When In-doped rocksalt Al0.75Sc0.25N with 8.33% of the cation sites substituted (relaxed lattice parameters and positions (zero stress), one Al32Sc12In4N48 SQS, no configurational averaging) is calculated with r²SCAN (remark: not checked against measurements), the lattice constant a is 4.234 Å. When perovskite CaTiO3 with 1 Ti replaced by Mg and 2 Ca by La in a supercell of 8 formula units (minimum-energy configuration among those sampled, fully optimized, P1 symmetry, a ≤ b ≤ c in pseudocubic notation) is calculated with GGA-PBEsol (remark: not checked against measurements), the a is 3.829 Å, the lattice parameter b is 3.842 Å, the c is 3.852 Å and the V_f.u. is 56.67 Å³.